Formula; Space group; Method; Result
CsRbCaThSe4; P2/m; r²SCAN; "average bond length from Rb to its 6 closest atoms 3.513 angstrom; average bond length from Cs to its 6 closest atoms 3.591 angstrom"
Rb2CaPbO4; P2/m; r²SCAN; average bond length from Rb to its 6 closest atoms 2.876 angstrom